Computed values

r2SCAN+rVV10 predicts that KBrF4 (I4/mcm) has a theoretical band gap Eg of 3.8 eV.